gas-phase dissociative electron attachment e⁻ + MgCpH → MgCp + H⁻ by B2GP-PLYP-D3(BJ)//ωB97X-D3(BJ) (remark: not checked against measurements) → thermochemical threshold energy at 0 K 2.42 eV
dissociative electron ionisation of an isolated W(CO)2(NO) molecule into W(CO)(NO)⁺, neutral CO and 2 outgoing electrons by CCSD(T)//ωB97X-D3(BJ) (remark: not checked against measurements; some of this molecule's thresholds have a large triples correction; a ground state's spin is unsure) → thermochemical threshold energy at 0 K 9.30 eV
dissociative (e,2e) reaction of gas-phase CHF2OCH3 leading to neutral CH3OCHF and the F⁺ ion, parent molecule: difluoromethyl methyl ether by PBE0-D3(BJ)//ωB97X-D3(BJ) → thermochemical threshold energy at 0 K 22.59 eV
gas-phase dissociative electron attachment e⁻ + GaMe2(SiH3) → GaMe2 + SiH3⁻ by r²SCAN-D4//ωB97X-D3(BJ) (remark: not checked against measurements) → thermochemical threshold energy at 0 K 1.51 eV